First-principles data

At the SCC-DFTB (tight binding) level, hexagonal diamond elemental silicon in P6_3/mmc, no. 194 shows an energy relative to the P43212 structure of -236.6 meV/atom.